{"formula": "NbS2Se2W", "sg": "Pm, monoclinic", "xc": "DFT-LDA", "remark": "doubtful: it includes the strain energy of another functional's geometry", "energy of formation [eV per atom]": -0.95}